Computed values

Formula, Symmetry, System, experiment, Method, Remark, Result
YbBr₂, Pbcn, "(010) slab, 8.1 Å thick film", -, DFT (PBEsol), -, ionisation energy 3.46 eV
Cs2RbI3, Immm, -, -, SevenNet-0 (machine-learned potential), without LO-TO splitting, highest phonon wavenumber at q = 0 (without LO–TO splitting) 64 1/cm
InMg₃Sr₈Ba₄, I4mm, -, -, DFT (r2SCAN), doubtful, formation energy referenced to the P4mm phases of BaSr₂Mg and BaSr₂In -4.755 meV per atom
ZnAg₅Mg₄, P4/mmm, "(110) slab, 6.9 Å thick film", -, DFT (PBEsol), -, vacuum work function 4.11 eV
AlPdMgBa, R3m, -, -, DFT (PBEsol), -, mean density of states in a window of roughly ±0.4 eV centred on EF 0.758 states/eV per atom
Ni₂PtFeMn₂, P4mm, "(110) slab, 5.8 Å thick film", -, DFT (PBEsol), -, mean density of states in a window of roughly ±0.2 eV centred on EF 0.895 states/eV per atom; largest on-site spin moment 3.940 μB
ZnMg₄Ca₂, R-3m, "(0001) slab, 7.4 Å thick film", -, PBEsol+D3(BJ), doubtful, vacuum work function 3.64 eV
Cs2ScAgF6, Fm-3m, -, -, DFT (r2SCAN), -, GH 15.44 GPa; E_VRH 42.00 GPa; VRH Poisson's ratio 0.360; polycrystalline P-wave velocity 3.803 km s⁻¹; transverse acoustic velocity vT in polycrystalline form 1.777 km s⁻¹; elastic Debye temperature θD 226.9 K
Heusler GaMnCo₂, -, -, "ordered moment = 3 μB (L21, for Mn)", MGGAC, -, mean density of states in a window of roughly ±0.4 eV centred on EF 0.849 states/eV per atom; spin polarization around the Fermi energy -7.77 %; largest on-site spin moment 3.198 μB
Nb₄Li₄SO₇, Cm, -, -, MACE-MPA-0+D3(BJ) (machine-learned potential), -, mean atomic volume 10.5 Å^3/atom
GaNiLa₂O₆, C2/m, -, -, hybrid DFT (HSE06), -, calculated width of the largest electronic gap close to EF 1.098 eV; calculated E_gap (HOMO-LUMO) 1.098 eV; largest on-site spin moment 0.932 μB
TeO2, Fdd2, "(010) surface, 10.6 Å film", -, TM, doubtful: it includes the strain energy of another functional's geometry, specific surface energy 0.53 J m-2
Ga₂MoNb₂, P4/mbm, "neutral Hᵢ defect, cell size N_atoms = 30", -, DFT (r2SCAN), -, mean density of states in a window of roughly ±0.4 eV centred on EF 0.416 states/eV per atom
Sn₃Au₃Sr, Pmmn, -, -, DFT (PBEsol), -, min. optical phonon freq. at Γ (imag. as negative) 33.58 1/cm
Al₄CuAg₃La₂, C222, "Ba_La defect, 1 out of 6", -, hybrid DFT (HSE06), -, mean density of states in a window of roughly ±0.4 eV centred on EF 0.484 states/eV per atom
WTa₄C₅, I4/mmm, -, -, MACE-MPA-0 (machine-learned potential), -, mean atomic volume 11.0 Å^3/atom